DFT results

Task: estimate the HSE06 result for CuLuO$_2$ (R$\bar{3}$m) (+1% equibiaxial strain in (10$\bar{1}$0)).
Answer: out-of-plane strain normal to (10$\bar{1}$0) -0.768 %

Task: estimate the r2SCAN result for ZnHg$_2$BeTe$_4$ (R3m) (-1.2% equibiaxial strain in (10$\bar{1}$0)).
Answer: out-of-plane strain normal to (10$\bar{1}$0) 1.163 %

Q: What does r2SCAN give for PtNi (R$\bar{3}$m) (+1.5% equibiaxial strain in (10$\bar{1}$0))?
A: The out-of-plane strain normal to (10$\bar{1}$0) is -1.152 %.

Q: What does r2SCAN give for ZnCdSeTe (R3m) (+1.6% equibiaxial strain in (10$\bar{1}$0))?
A: The out-of-plane strain normal to (10$\bar{1}$0) is -1.409 %.